Simulation summary

formula & symmetry & theory & E_f [eV per atom] \\
\hline
SnNi2Ba2SbGe4 & Amm2, #38 & r²SCAN & -0.45 \\
Al2Hg2Sr & I4/mmm, #139 & RPA@r2SCAN & -0.32 \\
Sn4O & Pm-3m, #221 & HSE & -0.09 \\
Pb3STeSe & Cmcm, #63 & r²SCAN & -0.58 \\
Zr2GaN & R-3m & r2SCAN+D3(BJ)-ATM & -1.27 \\
YAlH6 & R-3m & GGA-PBEsol & -0.18 \\
SnRaO3 & Pm-3m, #221 & OFR2 & -2.26 \\
Cr3Rb3Te5S & Cm, #8 & GGA-PBEsol & -0.53 \\